Computed values

## Zr4C3N (Pm-3m, cubic)
AM05 results
formation energy: -1.26 eV atom⁻¹

## CoNiSi4 (P4/mmm)
rVV10 results
remark: doubtful: it includes the strain energy of another functional's geometry
formation energy: -0.31 eV atom⁻¹

## YRe2SiC (Cmcm)
GGA-PBEsol results
formation energy: -0.48 eV atom⁻¹

## Nb3ZrB8 (P6/mmm, hexagonal)
r²SCAN results
formation energy: -0.83 eV atom⁻¹

## AlGa2InAs4 (Cm, monoclinic)
DFT-LDA results
remark: doubtful: it includes the strain energy of another functional's geometry
formation energy: -0.31 eV atom⁻¹

## V2TaNbSe8 (P-1, triclinic)
r²SCAN results
formation energy: -0.80 eV atom⁻¹

## Be3ZnSTe3 (R3m)
RPBE results
formation energy: -0.34 eV atom⁻¹

## Ni4TiAs2 (P42/mnm, tetragonal)
GGA-PBEsol results
formation energy: -0.48 eV atom⁻¹

## Rb4ClF3 (Pm-3m, cubic)
GGA-PBEsol results
formation energy: -2.41 eV atom⁻¹

## HfGeSi2N4O2 (P1, triclinic)
DFT-LDA results
formation energy: -1.75 eV atom⁻¹

## Heusler InCu2Sc (Fm-3m, cubic)
PET-OMat-S (machine-learned potential) results
formation energy: -0.32 eV atom⁻¹

## L12 Pt3Ag
SevenNet-l3i5 (machine-learned potential) results
formation energy: 0.03 eV atom⁻¹

## ZnCdHg2I8 (I-42m)
PBE+D3(BJ) results
formation energy: -0.70 eV atom⁻¹

## Sb4S3Te3 (Cm)
PBE+D3(BJ) results
formation energy: -0.21 eV atom⁻¹

## L12 Ti3Au
PET-OMAD-S (machine-learned potential) results
formation energy: -0.28 eV atom⁻¹

## Na3As-type Rb3As (P63/mmc)
r²SCAN results
formation energy: -0.41 eV atom⁻¹

## GeSb2SeTe3 (R3m), sheet, 1 layer
rev-vdW-DF2 results
formation energy: -0.09 eV atom⁻¹

## MnP-type PdSi
WC results
formation energy: -0.59 eV atom⁻¹
measured: formation enthalpy -57.7 kJ/mol (298 K)

## Cd2SeTe (P3m1, trigonal)
GGA-PBEsol results
formation energy: -0.45 eV atom⁻¹

## Co2MoHfSi2 (Pmn21, orthorhombic)
WC results
remark: doubtful: it includes the strain energy of another functional's geometry
formation energy: -0.72 eV atom⁻¹

## BiSbTe3 (P2/m, monoclinic)
r²SCAN results
remark: doubtful: it includes the strain energy of another functional's geometry
formation energy: -0.18 eV atom⁻¹

## Pd4Ir4Ge3Si5 (Pm, monoclinic)
GGA-PBEsol results
formation energy: -0.61 eV atom⁻¹

## GeBiSbTe4 (R3m, rhombohedral)
rVV10 results
formation energy: -0.15 eV atom⁻¹

## Sn2GeSi7C2 (Cm, monoclinic)
r²SCAN results
formation energy: 0.35 eV atom⁻¹

## Sn2CdPb3Se6 (Cmmm, orthorhombic)
r²SCAN results
remark: doubtful: it includes the strain energy of another functional's geometry
formation energy: -0.58 eV atom⁻¹

## Sn3SSe5 (Cm, monoclinic), 2D sheet, 1-layer
r2SCAN+D3(BJ) results
formation energy: -0.39 eV atom⁻¹

## Al2In2N3P (Cm, monoclinic)
r²SCAN results
formation energy: -0.57 eV atom⁻¹

## Cr3V (Fm-3m, cubic)
GGA-PBEsol results
formation energy: -0.07 eV atom⁻¹

## Mo2WTa2 (C2/m, monoclinic)
AM05 results
remark: doubtful: it includes the strain energy of another functional's geometry
formation energy: -0.10 eV atom⁻¹

## Sr4As2O (I4/mmm)
SevenNet-0 (machine-learned potential) results
formation energy: -1.63 eV atom⁻¹

## Ru2IrAg (Pmmm)
PET-OMAD-S (machine-learned potential) results
formation energy: 0.37 eV atom⁻¹

## HgMg3S2Se2 (P3m1)
MACE-MPA-0 (machine-learned potential) results
formation energy: -1.03 eV atom⁻¹